Simulation summary

Ru (#225) ((001)[100] shear loading, all other σ_ij = 0) was studied in r2SCAN (remark: past the first instability in r2SCAN), where its strain normal to the plane (at 7% shear strain) equals 0.8 %, its strain normal to the plane (at 10.5% shear strain) equals 1.8 %, its strain normal to the plane (at 14% shear strain) equals 3.0 %, its strain normal to the plane (at 17.5% shear strain) equals 4.4 %, its strain normal to the plane (at 21% shear strain) equals 6.1 % and its strain normal to the plane (at 21.9% shear strain) equals 6.6 %.
Within r2SCAN, NbN (#225) (under equibiaxial tensile strain in the (111) plane, relaxed along the normal) (remark: in r2SCAN the structure is unstable, or nearly so, even before it's strained) is found to have a strain normal to the plane (at 0.8% biaxial strain) of -1.1 %, a strain normal to the plane (at 2% biaxial strain) of -2.4 %, a strain normal to the plane (at 4% biaxial strain) of -4.4 %, a strain normal to the plane (at 6% biaxial strain) of -6.3 %, a strain normal to the plane (at 8% biaxial strain) of -8.2 % and a strain normal to the plane (at 10% biaxial strain) of -10.4 %.
Within r2SCAN, Al3Ni (#62) (D0_11 (Fe3C-type), axes ordered c < a < b, relaxed shear in the (010)[001] system) is found to have a strain normal to the plane (at 1.4% shear strain) of 0.0 %, a strain normal to the plane (at 3.5% shear strain) of 0.1 %, a strain normal to the plane (at 7% shear strain) of 0.3 %, a strain normal to the plane (at 10.5% shear strain) of 1.0 %, a strain normal to the plane (at 14% shear strain) of 1.8 % and a strain normal to the plane (at 15.8% shear strain) of 2.3 %.
BAs (#216) ((111)[1-10] shear loading, all other σ_ij = 0) was studied in r2SCAN, where its strain normal to the plane (at 1.4% shear strain) equals 0.0 %, its strain normal to the plane (at 3.5% shear strain) equals 0.1 %, its strain normal to the plane (at 7% shear strain) equals 0.2 %, its strain normal to the plane (at 10.5% shear strain) equals 0.4 %, its strain normal to the plane (at 14% shear strain) equals 0.7 % and its strain normal to the plane (at 17.5% shear strain) equals 1.0 %.
Rh2Si (#62) (Co2Si structure with b < a < c, sheared on the (010) plane in the [001] direction, remaining stresses relaxed to zero) was studied in r2SCAN, where its strain normal to the plane (at 17.5% shear strain) equals 1.1 %, its strain normal to the plane (at 21% shear strain) equals 1.6 %, its strain normal to the plane (at 24.5% shear strain) equals 2.4 %, its strain normal to the plane (at 28% shear strain) equals 3.4 % and its strain normal to the plane (at 31.5% shear strain) equals 4.6 %.
AlTi2C (#194) (MAX phase, relaxed shear along [-12-10] on (10-10)) was studied in r2SCAN, where its strain normal to the plane (at 21% shear strain) equals 2.6 %, its strain normal to the plane (at 22.8% shear strain) equals 3.0 % and its strain normal to the plane (at 24.5% shear strain) equals 3.4 %.
Within r2SCAN, TaKO3 (#221) (cubic perovskite phase, pure shear stress on the (001) plane in the [110] direction) (remark: past the first instability in r2SCAN) is found to have a strain normal to the plane (at 7% shear strain) of 0.0 %, a strain normal to the plane (at 10.5% shear strain) of 0.0 %, a strain normal to the plane (at 14% shear strain) of 0.0 %, a strain normal to the plane (at 17.5% shear strain) of 0.1 %, a strain normal to the plane (at 21% shear strain) of 0.3 % and a strain normal to the plane (at 24.5% shear strain) of 0.5 %.
PtAl2 (Fm-3m) (fluorite-type structure, under a constant hydrostatic pressure of 8 GPa, in shear on (001) along [110], other stresses relaxed, stress and strain counted from the hydrostatic state) was studied in r2SCAN (remark: past the first instability in r2SCAN), where its strain normal to the plane (at 10.5% shear strain) equals -1.6 %, its strain normal to the plane (at 14% shear strain) equals -2.9 %, its strain normal to the plane (at 17.5% shear strain) equals -4.7 %, its strain normal to the plane (at 21% shear strain) equals -6.6 %, its strain normal to the plane (at 24.5% shear strain) equals -8.9 % and its strain normal to the plane (at 28% shear strain) equals -11.4 %.